First-principles data

bare Co(0001), adsorbed product of the step SiCl4 → SiCl3* + Cl*, coverage 1.19 per nm²; r²SCAN on r²SCAN+rVV10 geometries (remark: the product may have lower forms); work function Φ of the adsorbate/substrate system 5.19 eV